First-principles data

We ran r²SCAN+rVV10 on Ga_Si in tetragonal PdCoSi (No. 129) (1 in 8) and found that its substitutional energy is 0.50 eV.
We ran HSE06 on Zr_La (8-fold site) in tetragonal La5Mg4Sr (No. 123) (1 in 20) (remark: doubtful) and found that its substitutional energy is 0.98 eV.
When Ga_Cd (site 5 of 6) in monoclinic Cd6SSe2Te3 (No. 8) (1 in 18) is calculated with r²SCAN+D3(BJ)-ATM (remark: doubtful: it includes the strain energy of another functional's geometry), the substitutional energy is 1.22 eV.
We ran GGA-PBEsol on O substituting for F in LiF2H (R-3m) (1 in 16) and found that its substitutional energy is 4.08 eV.
When Bi_As in trigonal Ge2As2Te5 (No. 164) (1 in 8) is calculated with HSE06 (remark: doubtful: it includes the strain energy of another functional's geometry), the substitutional energy is -0.56 eV.
We ran PET-OMAD-S (machine-learned potential) on Sb_Sn (7-fold site) in cubic Sn7Co3 (No. 229) (1 in 28) and found that its substitutional energy is 0.28 eV.
When Co_Ni in tetragonal NiV (No. 129) (1 in 16) is calculated with HSE06, the substitutional energy is 0.68 eV.
When Cl substituting for S (next to 2 Pt and 1 Zr) in ZrPt3S3Se5 (Pm) (1 in 6) is calculated with SevenNet-l3i5+D3(BJ) (machine-learned potential), the substitutional energy is -0.57 eV.